First-principles data

ordered Rb$_{0.5}$Li$_{0.5}$AgTe (P$\bar{3}$m1); PET-MAD-S 1.6 (machine-learned potential); wavenumber of the lowest-lying optical phonon at the Brillouin zone centre (negative if imaginary) 16.36 cm⁻¹